## GeAsTe2 in No. 123, H interstitial (H_i)
r2SCAN+rVV10 results
ΔV on adding one H atom: 20.9 Å^3
change in the cell's net magnetic moment due to a single hydrogen interstitial: 0.00 μB

## MgSnAsP in No. 24, H interstitial (H_i)
r2SCAN+rVV10 results
ΔV on adding one H atom: 17.5 Å^3
change in the cell's net magnetic moment due to a single hydrogen interstitial: 0.00 μB

## MgHg2Se3 in No. 44, H interstitial (H_i)
r2SCAN+rVV10 results
ΔV on adding one H atom: 21.6 Å^3
change in the cell's net magnetic moment due to a single hydrogen interstitial: 0.00 μB

## La3Ni4P4O2 in No. 139, H interstitial (H_i)
r2SCAN results
ΔV on adding one H atom: -2.3 Å^3
change in the cell's net magnetic moment due to a single hydrogen interstitial: 0.00 μB

## Hg4BeSe5 in No. 82, H interstitial (H_i)
r2SCAN+rVV10 results
ΔV on adding one H atom: 19.3 Å^3
change in the cell's net magnetic moment due to a single hydrogen interstitial: 0.00 μB

## Mg4ZrN4 in No. 2, H interstitial (H_i)
r2SCAN results
ΔV on adding one H atom: 2.7 Å^3
change in the cell's net magnetic moment due to a single hydrogen interstitial: 0.93 μB

## Bi2Mg4O9 in No. 165, H interstitial (H_i)
r2SCAN results
ΔV on adding one H atom: 6.4 Å^3
change in the cell's net magnetic moment due to a single hydrogen interstitial: 0.97 μB

## MgGa2GeN4 in No. 121, H interstitial (H_i)
r2SCAN results
ΔV on adding one H atom: 9.8 Å^3
change in the cell's net magnetic moment due to a single hydrogen interstitial: 0.00 μB

## Ba5Ga6O14 in Cmc21, interstitial H
r2SCAN results
ΔV on adding one H atom: 5.5 Å^3
change in the cell's net magnetic moment due to a single hydrogen interstitial: 0.00 μB

## zinc-blende Ge0.5Si0.5, H interstitial (H_i)
r2SCAN results
ΔV on adding one H atom: 2.2 Å^3
change in the cell's net magnetic moment due to a single hydrogen interstitial: 0.00 μB

## inverse spinel MgGa2O4 in Imma, interstitial H
r2SCAN results
ΔV on adding one H atom: 9.5 Å^3
change in the cell's net magnetic moment due to a single hydrogen interstitial: 0.00 μB

## Al5Ge in No. 65, H interstitial (H_i)
r2SCAN results
ΔV on adding one H atom: 4.9 Å^3
change in the cell's net magnetic moment due to a single hydrogen interstitial: 0.00 μB

## ordered Hg0.5Cd0.5Te in No. 115, H interstitial (H_i)
r2SCAN+rVV10 results
ΔV on adding one H atom: 25.3 Å^3
change in the cell's net magnetic moment due to a single hydrogen interstitial: 0.00 μB